Simulation summary

According to rev-vdW-DF2, Al(hfac)* to Al* + hfac* on copper(111) (hfac: hexafluoroacetylacetonate) has a Al-O distance in the transition state (breaking bond) of 3.04 Å, a magnitude of the transition state's imaginary frequency (rigid slab) of 63 cm-1, a net Bader charge on the adsorbate in the transition state of -0.04 e and a zero-point correction to the forward barrier of -0.05 eV.